Calculated properties

Formula	Symmetry	Case	Theory	Unit cell dimension a [Å]	Cell parameter along the c axis [Å]	Density ρ [g/cc]	Mean distance to the closest neighbouring atom [Å]	Shortest bond length from Ag to its first coordination sphere [Å]	Longest Ag bond length in the first coordination shell [Å]
LiAgCl₂	R3̄m	-1.6% uniaxial deformation along [11̄00]	DFT (PBEsol)	3.681	18.58	4.199	2.583	2.713	2.726